First-principles data

DFT (r2SCAN) gives rhombohedral CdSnF$_6$ (space group No. 148) an elastic constant (C15) of -7.4 GPa.

r2SCAN+rVV10 predicts that monoclinic C$_4$H$_4$Li$_2$O$_6$ (space group No. 14) has an elastic constant (C11) of 63.2 GPa, an elastic constant (C12) of 19.4 GPa, an elastic constant (C13) of 27.7 GPa, an elastic constant (C22) of 107 GPa, an elastic constant (C23) of 29.9 GPa and an elastic constant (C33) of 39.3 GPa.

DFT (r2SCAN) gives monoclinic SrCa$_2$MoO$_6$ (space group No. 14) an elastic constant (C46) of -2.3 GPa.

DFT (r2SCAN) predicts that orthorhombic Sr$_6$PtAu$_5$ (space group No. 65) has an elastic constant (C11) of 73.1 GPa, an elastic constant (C12) of 33.6 GPa, an elastic constant (C13) of 32.0 GPa, an elastic constant (C22) of 73.2 GPa, an elastic constant (C23) of 32.1 GPa and an elastic constant (C33) of 73.6 GPa.

DFT (r2SCAN) gives Mg3Ag4In (space group P4/mmm) an elastic constant (C11) of 138 GPa, an elastic constant (C12) of 20.8 GPa, an elastic constant (C13) of 66.3 GPa, an elastic constant (C33) of 94.5 GPa, an elastic constant (C44) of 56.1 GPa and an elastic constant (C66) of 12.2 GPa.

r2SCAN+rVV10 gives monoclinic C$_3$H$_3$NO$_2$S$_2$ (space group No. 14) an elastic constant (C11) of 21.9 GPa, an elastic constant (C12) of 8.4 GPa, an elastic constant (C13) of 6.7 GPa, an elastic constant (C22) of 27.0 GPa, an elastic constant (C23) of 11.5 GPa and an elastic constant (C33) of 64.5 GPa.

r2SCAN+rVV10 gives C18H12O14Y2 (space group P-1) an elastic constant (C24) of 6.6 GPa, an elastic constant (C25) of -8.9 GPa, an elastic constant (C26) of -10.5 GPa, an elastic constant (C34) of 21.3 GPa, an elastic constant (C35) of -12.2 GPa and an elastic constant (C36) of 5.7 GPa.

DFT (r2SCAN) gives tetragonal ScNiRh$_2$ (space group No. 123) an elastic constant (C11) of 252 GPa, an elastic constant (C12) of 128 GPa, an elastic constant (C13) of 161 GPa, an elastic constant (C33) of 240 GPa, an elastic constant (C44) of 109 GPa and an elastic constant (C66) of 117 GPa.